formula; space group; case; theory; result
orthorhombic YScAl₂N₄; Pmm2; ε_biax = -1.5% in the (100) plane; DFT-PBEsol; hole effective mass mh* harmonically averaged over directions 0.460 m_e
rhombohedral ScInN₂; R3̄m; -; DFT (LDA); hole effective mass mh* harmonically averaged over directions 0.410 m_e
Li2Sn2O5; Ccc2; -; DFT-PBEsol; hole effective mass mh* harmonically averaged over directions 3.374 m_e
orthorhombic SiS2; Ibam; +2.4% biaxial strain in the (001) plane; r2SCAN+D4; "hole effective mass mh* harmonically averaged over directions 1.766 m_e; strain energy 1.821 meV atom⁻¹; mean biaxial stress (tension positive) 0.441 GPa"